dissociative electron attachment to gas-phase AsClBr yielding Cl⁻ and AsBr by B2GP-PLYP-D3(BJ)//ωB97X-D3(BJ) (remark: not checked against measurements) -> thermochemical onset at 0 K -0.43 eV